Simulation summary

Q: What does HSE06 give for P vacancy point defect near the junction of GaAs(001) and In0.5Ga0.5P lattice-coherent with it in the plane (d_int = 3.5 Å in In0.5Ga0.5P (interface #1), 1NN shell: 2 Ga, 2 In) (remark: one site in one model; this method missed its lab check)?
A: The defect level above the GaAs VBM for a change of charge from +1 to 0 with atoms frozen in the initial-state geometry is 1.27 eV, the Franck-Condon relaxation energy in charge state 0 after the vertical transition from +1 is 0.45 eV, the defect level above the GaAs VBM for a change of charge from 0 to +1 with atoms frozen in the initial-state geometry is 0.46 eV, the Franck-Condon relaxation energy in charge state +1 after the vertical transition from 0 is 0.37 eV and the ΔQ between the relaxed geometries of charge states +1 and 0 is 4.8 amu^½ Å.